Calculated properties

Crystal & System & Functional & Remark & Result \\
\hline
hydroxylated α-Al2O3(0001), with 15.3 bridging OH per nm² & reaction O-H* + O-Zr(OH)3* → (O)2Zr(OH)2* + H2O (condensation; following O-H* + ZrCl4 → O-ZrCl3* + HCl and then O-ZrCl3* + H2O → O-ZrCl2(OH)* + HCl and then O-ZrCl2(OH)* + H2O → O-ZrCl(OH)2* + HCl and then O-ZrCl(OH)2* + H2O → O-Zr(OH)3* + HCl; the grafted Zr is bonded to one O and two OH of the surface), 1.37 nm² cell & transition-state theory on rev-vdW-DF2//r²SCAN+rVV10 & not checked against measurements; the products lie above the transition state & log10 of the rate constant of crossing the barrier in s⁻¹ (100 °C) 6.0; log10 of the rate constant of crossing the barrier in s⁻¹ (200 °C) 7.5; log10 of the rate constant of crossing the barrier in s⁻¹ (300 °C) 8.6; log10 of the rate constant of crossing the barrier in s⁻¹ (400 °C) 9.3 \\
α-cristobalite SiO2(101) with a single-silanol surface concentration of 4.9 × 10¹⁴ cm⁻² & reaction O-Sn(NMe2)2(OH)* + H2O → O-Sn(NMe2)(OH)2* + HNMe2 (co-reactant's ligand exchange; following O-H* + Sn(NMe2)4 → O-Sn(NMe2)3* + HNMe2 and then O-Sn(NMe2)3* + H2O → O-Sn(NMe2)2(OH)* + HNMe2; the grafted Sn is bonded to one O of the surface), cell area 1.63 nm² & transition-state theory on rev-vdW-DF2//r²SCAN+rVV10 & r2SCAN+rVV10 missed its lab check on barriers; the products lie above the transition state & log10 of the rate constant of crossing the barrier in s⁻¹ (from the adsorbed state, 400 °C) 9.7 \\
H-terminated Ge(100)-(2×1) (one H per dimer atom) & etch step (*Ge)2(*GeH)GeF + HF(g) → (*Ge)2GeF2 + *GeH2 (HF breaking the Ge-Ge dimer bond), cell area 1.28 nm² & transition-state theory on rev-vdW-DF2//r²SCAN+rVV10 & r2SCAN+rVV10 missed its lab check on barriers & log10 of the rate constant of crossing the barrier in s⁻¹ (from the adsorbed state, 25 °C) -8.8; log10 of the rate constant of crossing the barrier in s⁻¹ (from the adsorbed state, 250 °C) 0.4; log10 of the rate constant of crossing the barrier in s⁻¹ (from the adsorbed state, 600 °C) 5.4 \\
beta-Si3N4 (0001) surface, 6.0 NH2/nm² + 6.0 NH/nm² & reaction N-H* + Fe(iPr-amd)2 → N-Fe(iPr-amd)* + HiPr-amd (first ligand exchange; iPr-amd = N,N'-diisopropylacetamidinato), 1.50 nm² supercell & transition-state theory on HSE06-D3(BJ)//r²SCAN+rVV10 & r2SCAN+rVV10 missed its lab check on barriers; the products lie above the transition state & log10 of the rate constant of crossing the barrier in s⁻¹ (from the adsorbed state, 100 °C) 6.7; log10 of the rate constant of crossing the barrier in s⁻¹ (from the adsorbed state, 200 °C) 8.0; log10 of the rate constant of crossing the barrier in s⁻¹ (from the adsorbed state, 300 °C) 8.8; log10 of the rate constant of crossing the barrier in s⁻¹ (from the adsorbed state, 400 °C) 9.3 \\
H-terminated Si(100)-(2×1) with one H per dimer atom & reaction Si-H* + B(OiPr)3 → Si-B(OiPr)2* + iPrOH (ligand exchange on a hydrogen-ended surface), cell area 1.18 nm² & transition-state theory on HSE06-D3(BJ)//r²SCAN+rVV10 with a ωB97M-V cluster correction & not checked against measurements & log10 of the rate constant of crossing the barrier in s⁻¹ (from the adsorbed state, 100 °C) -17.1; log10 of the rate constant of crossing the barrier in s⁻¹ (from the adsorbed state, 200 °C) -10.7; log10 of the rate constant of crossing the barrier in s⁻¹ (from the adsorbed state, 300 °C) -6.6; log10 of the rate constant of crossing the barrier in s⁻¹ (from the adsorbed state, 400 °C) -3.7 \\
Si0.5Ge0.5(100), with OH on each dimer's Si and H on its Ge, on alternate sides of the row & etch step (*Ge)(*GeH)(*Si)Si(OH) + HF(g) + HF(g) → (*Ge)(*GeH)(*Si)SiF + HF(g) + H2O(g) (HF replacing OH, with a second HF as the proton's relay), at a site where one Si atom starts bonded to O at 1.66, Si at 2.37, Ge at 2.39, Ge at 2.46 Å, 1.22 nm² cell & transition-state theory on RPBE//r²SCAN+rVV10 & r2SCAN+rVV10 missed its lab check on barriers; one random arrangement of the alloy & log10 of the rate constant of crossing the barrier in s⁻¹ (from the adsorbed state, 25 °C) -2.6; log10 of the rate constant of crossing the barrier in s⁻¹ (from the adsorbed state, 250 °C) 3.5; log10 of the rate constant of crossing the barrier in s⁻¹ (from the adsorbed state, 600 °C) 6.6 \\